{"compound": "zinc-blende Ge0.5Si0.5", "system": "interstitial nitrogen, ordered model, charge +1, no free-carrier scattering, 1e20 defects/cm³", "method": "HSE06 (partly with r2SCAN force constants) + T-matrix and Boltzmann transport", "remark": "the same calculation in r2SCAN missed its lab check on dopants that give free carriers; rough, as its electronic state depends on the k-points; the real, disordered material conducts heat much less well", "lattice thermal conductivity at 300 K (free paths limited by boundaries to 20 nm) [W/(m K)]": 7.92, "lattice thermal conductivity at 300 K (free paths limited by boundaries to 100 nm) [W/(m K)]": 15.8, "lattice thermal conductivity at 300 K (free paths limited by boundaries to 1000 nm) [W/(m K)]": 25.1}
{"compound": "c-indium sesquioxide", "system": "substitutional phosphorus impurity at the oxygen site, charge +3, P relaxed off the site, like an interstitial beside a vacancy, no free-carrier scattering, 1e20 defects/cm³", "method": "HSE06 (partly with r2SCAN force constants) + T-matrix and Boltzmann transport", "remark": "the same calculation in r2SCAN missed its lab check on dopants that give free carriers; the defect's scattering is probably a little low", "lattice thermal conductivity at 300 K (free paths limited by boundaries to 20 nm) [W/(m K)]": 2.78, "lattice thermal conductivity at 300 K (free paths limited by boundaries to 100 nm) [W/(m K)]": 3.85, "lattice thermal conductivity at 300 K (free paths limited by boundaries to 1000 nm) [W/(m K)]": 5.89}
{"compound": "monoclinic hafnium dioxide", "system": "interstitial copper, charge +1, no free-carrier scattering, 1e20 defects/cm³, axes a < b < c", "method": "HSE06 (partly with r2SCAN force constants) + T-matrix and Boltzmann transport", "remark": "the same calculation in r2SCAN missed its lab check on dopants that give free carriers; the defect's scattering is probably a little low; the host's anharmonic force constants fit less well than usual; rough, as an atom is too loosely held to be harmonic", "lattice thermal conductivity at 300 K (along a) [W/(m K)]": 11.6, "lattice thermal conductivity at 300 K (along b) [W/(m K)]": 12.2, "lattice thermal conductivity at 300 K (perpendicular to a and b) [W/(m K)]": 9.80}
{"compound": "tetragonal rutile stannic oxide", "system": "substitutional selenium impurity at the oxygen site, neutral, Se relaxed off the site, 1e20 defects/cm³, averaged over directions", "method": "PBEsol (partly with r2SCAN force constants) + T-matrix and Boltzmann transport", "remark": "the same calculation in r2SCAN missed its lab check", "lattice thermal conductivity at 300 K (free paths limited by boundaries to 20 nm) [W/(m K)]": 8.64, "lattice thermal conductivity at 300 K (free paths limited by boundaries to 100 nm) [W/(m K)]": 14.2, "lattice thermal conductivity at 300 K (free paths limited by boundaries to 1000 nm) [W/(m K)]": 20.7}
{"compound": "4H-SiC", "space_group": "P63mc", "system": "interstitial Zn, 4H polytype, neutral, averaged over directions", "method": "HSE06 (partly with r2SCAN force constants) + T-matrix and Boltzmann transport", "remark": "the same calculation in r2SCAN missed its lab check; from a small supercell, whose images affect the defect strongly", "lattice thermal conductivity at 300 K (1e17 defects/cm³) [W/(m K)]": 468, "lattice thermal conductivity at 300 K (1e18 defects/cm³) [W/(m K)]": 446, "lattice thermal conductivity at 300 K (1e19 defects/cm³) [W/(m K)]": 343, "lattice thermal conductivity at 300 K (1e20 defects/cm³) [W/(m K)]": 162}
{"compound": "indium(III) arsenide", "system": "substitutional lead impurity at the indium site, charge +1, no free-carrier scattering, 1e20 defects/cm³", "method": "HSE06 (partly with r2SCAN force constants) + T-matrix and Boltzmann transport", "remark": "the same calculation in r2SCAN missed its lab check on dopants that give free carriers; the defect's scattering is probably a little low", "lattice thermal conductivity at 300 K (free paths limited by boundaries to 20 nm) [W/(m K)]": 3.01, "lattice thermal conductivity at 300 K (free paths limited by boundaries to 100 nm) [W/(m K)]": 6.31, "lattice thermal conductivity at 300 K (free paths limited by boundaries to 1000 nm) [W/(m K)]": 12.3}
{"compound": "indium(III) nitride", "system": "substitutional lanthanum impurity at the indium site, neutral, averaged over directions", "method": "r2SCAN + T-matrix and Boltzmann transport", "remark": "this method missed its lab check", "lattice thermal conductivity at 300 K (1e17 defects/cm³) [W/(m K)]": 118, "lattice thermal conductivity at 300 K (1e18 defects/cm³) [W/(m K)]": 116, "lattice thermal conductivity at 300 K (1e19 defects/cm³) [W/(m K)]": 105, "lattice thermal conductivity at 300 K (1e20 defects/cm³) [W/(m K)]": 67.5, "lattice thermal conductivity at 300 K (1e21 defects/cm³) [W/(m K)]": 23.8}
{"compound": "IGZO", "space_group": "R3m", "system": "substitutional barium impurity at the indium site, ordered model, charge -1, no free-carrier scattering, 1e20 defects/cm³, averaged over directions", "method": "r2SCAN + T-matrix and Boltzmann transport", "remark": "this method missed its lab check on dopants that give free carriers; the real, disordered material conducts heat much less well", "lattice thermal conductivity at 300 K (with only the defect's mass change) [W/(m K)]": 23.7}
{"compound": "zinc-blende ZnSe", "space_group": "F-43m", "system": "H on Se's site, charge +1, H relaxed off the site, no free-carrier scattering", "method": "r2SCAN + T-matrix and Boltzmann transport", "remark": "this method missed its lab check on dopants that give free carriers; the defect's scattering is probably a little low", "lattice thermal conductivity at 300 K (1e17 defects/cm³) [W/(m K)]": 18.2, "lattice thermal conductivity at 300 K (1e18 defects/cm³) [W/(m K)]": 17.9, "lattice thermal conductivity at 300 K (1e19 defects/cm³) [W/(m K)]": 16.2, "lattice thermal conductivity at 300 K (1e20 defects/cm³) [W/(m K)]": 9.85, "lattice thermal conductivity at 300 K (1e21 defects/cm³) [W/(m K)]": 3.86}
{"compound": "wurtzite AlN", "space_group": "P63mc", "system": "Cr on Al's site, charge -1, 4 unpaired electrons, no free-carrier scattering, 1e20 defects/cm³, averaged over directions", "method": "r2SCAN + T-matrix and Boltzmann transport", "remark": "this method missed its lab check on dopants that give free carriers; the defect's scattering is probably a little low; leaves out scattering by the defect's spin or reorientation", "lattice thermal conductivity at 300 K (free paths limited by boundaries to 20 nm) [W/(m K)]": 28.8, "lattice thermal conductivity at 300 K (free paths limited by boundaries to 100 nm) [W/(m K)]": 58.9, "lattice thermal conductivity at 300 K (free paths limited by boundaries to 1000 nm) [W/(m K)]": 90.3}
{"compound": "germanium", "system": "erbium on a lattice site, charge +1, Er relaxed off the site, no free-carrier scattering", "method": "r2SCAN + T-matrix and Boltzmann transport", "remark": "this method missed its lab check on dopants that give free carriers; rough, as its electronic state depends on the k-points; sensitive to a small gap between the defect's levels; its structure depends on the supercell's size", "lattice thermal conductivity at 300 K (1e17 defects/cm³) [W/(m K)]": 60.0, "lattice thermal conductivity at 300 K (1e18 defects/cm³) [W/(m K)]": 57.2, "lattice thermal conductivity at 300 K (1e19 defects/cm³) [W/(m K)]": 45.7, "lattice thermal conductivity at 300 K (1e20 defects/cm³) [W/(m K)]": 23.3}
{"compound": "β-gallia", "system": "interstitial nickel, charge +2, 2 unpaired electrons, no free-carrier scattering, averaged over directions", "method": "HSE06 (partly with r2SCAN force constants) + T-matrix and Boltzmann transport", "remark": "the same calculation in r2SCAN missed its lab check on dopants that give free carriers; the defect's scattering is probably a little low; leaves out scattering by the defect's spin or reorientation", "lattice thermal conductivity at 300 K (1e17 defects/cm³) [W/(m K)]": 16.2, "lattice thermal conductivity at 300 K (1e18 defects/cm³) [W/(m K)]": 16.2, "lattice thermal conductivity at 300 K (1e19 defects/cm³) [W/(m K)]": 15.6, "lattice thermal conductivity at 300 K (1e20 defects/cm³) [W/(m K)]": 12.4, "lattice thermal conductivity at 300 K (1e21 defects/cm³) [W/(m K)]": 6.69}
{"compound": "ZnTe", "space_group": "F-43m", "system": "Sn on Te's site, charge -2, no free-carrier scattering, 1e20 defects/cm³", "method": "HSE06 (partly with r2SCAN force constants) + T-matrix and Boltzmann transport", "remark": "the same calculation in r2SCAN missed its lab check on dopants that give free carriers; the change in the bonds probably reaches beyond the atoms calculated", "lattice thermal conductivity at 300 K (with only the defect's mass change) [W/(m K)]": 17.9}
{"compound": "carbon", "space_group": "Fd-3m", "system": "chromium on a lattice site, charge +1, 1 unpaired electron, no free-carrier scattering", "method": "r2SCAN + T-matrix and Boltzmann transport", "remark": "this method missed its lab check on dopants that give free carriers; leaves out scattering by the defect's spin or reorientation; rough, as it's largely extrapolated to long waves; rough, as its electronic state depends on the k-points; sensitive to a small gap between the defect's levels", "lattice thermal conductivity at 300 K (1e21 defects/cm³) [W/(m K)]": 135}
{"compound": "β-trisilicon tetranitride", "system": "substitutional lead impurity at the silicon site, neutral, 1e20 defects/cm³", "method": "r2SCAN + T-matrix and Boltzmann transport", "remark": "this method missed its lab check; this method makes the pure crystal's conductivity far too high", "lattice thermal conductivity at 300 K (perpendicular to c) [W/(m K)]": 40.4, "lattice thermal conductivity at 300 K (along c) [W/(m K)]": 78.4}
{"compound": "magnesia", "system": "substitutional copper impurity at the magnesium site, neutral, 1 unpaired electron, 1e20 defects/cm³", "method": "r2SCAN + T-matrix and Boltzmann transport", "remark": "this method missed its lab check; leaves out scattering by the defect's spin or reorientation", "lattice thermal conductivity at 300 K (free paths limited by boundaries to 20 nm) [W/(m K)]": 17.4, "lattice thermal conductivity at 300 K (free paths limited by boundaries to 100 nm) [W/(m K)]": 26.7, "lattice thermal conductivity at 300 K (free paths limited by boundaries to 1000 nm) [W/(m K)]": 35.0}